Calculations on Li$_{2}$MgC$_{2}$O$_{6}$ (R-3m) with evGW0@PBEsol yield a calculated smallest direct gap of 7.152 eV.
Calculations on NiCuC$_{4}$N$_{4}$ (Cmcm) with PET-OMat-S+D3(BJ) (machine-learned potential) yield an average volume per atom of 15 A^3/atom.
With SOGGA, we obtain for PtPd$_{3}$ (R-3m) an average volume per atom of 14 A^3/atom.
Calculations on Zr$_{3}$S$_{5}$Se (Cm) with HSE06+D3(BJ) yield a formation energy from the elements of -1.8 eV/atom.
With LDA, we obtain for K$_{2}$AsF$_{5}$ (I4mm) a C$_{33}$ of 41.29 GPa, a C$_{44}$ of 10.48 GPa, a Poisson's ratio (Hill) of 0.319, an aggregate compressional wave velocity V$_{P}$ of 3.541 km/s, a transverse sound velocity v$_{t}$ of the polycrystalline aggregate of 1.827 km/s and a Θ$_{D}$ (elastic) of 245.2 K.
With PBEsol, we obtain for Na2Mg2PSb (P4mm) an average volume per atom of 24 A^3/atom.
Calculations on SrCaMn4Ge4 (Cmmm) with PET-OMat-S (machine-learned potential) yield a lowest optical phonon frequency at Γ (imaginary shown as negative) of 73.27 cm^-1.
With HISS, we obtain for InGa$_{2}$AlN$_{2}$P$_{2}$ (Pm) a calculated smallest direct gap of 0.172 eV.
With PBE0, we obtain for Rb$_{2}$Ba$_{2}$BiSb (P-4m2) a C$_{33}$ of 33.33 GPa, a C$_{44}$ of 7.13 GPa, a Poisson's ratio (Hill) of 0.298, an aggregate compressional wave velocity V$_{P}$ of 2.642 km/s, a transverse sound velocity v$_{t}$ of the polycrystalline aggregate of 1.417 km/s and a Θ$_{D}$ (elastic) of 127.5 K.
Calculations on TlSnGaF$_{6}$ (P3) with r2SCAN yield an electron band mass of 0.75 mₑ.
Calculations on Ti$_{6}$PdPt (Pm-3) with r2SCAN yield an average volume per atom of 16 A^3/atom.
Calculations on NaLi2P (Fm-3m) with QSGW yield a calculated smallest direct gap of 4.104 eV.
With HSE06, we obtain for TiTaInC (P63mc) a density of electronic states g(E) within roughly 0.2 eV on either side of the Fermi level of 0.246 states/eV per atom.
With HSE06, we obtain for Sr$_{2}$Ag$_{2}$SeTeF$_{2}$ (P4mm) a calculated E$_{g}$ of 1.9 eV.
Calculations on anti-ThCr2Si2-type Er$_{2}$BiO$_{2}$ with TM yield a magnetic moment of 1.2 μB per atom.
Calculations on cubic strontium fluoride with r2SCAN yield a cell parameter a of 5.797 Å, a density of 4.283 g/cm^3, an average nearest-neighbor distance of 2.510 Å, a minimum first-shell coordination distance d$_{min}$ of Sr of 2.510 Å and a longest Sr–neighbour distance in the first coordination sphere of 2.510 Å. Experimentally, SrF2 (Fm-3m) has a = 5.794 Å (fluorite type (C1)) and a density of 4.24 g/cm³ (theoretical full density).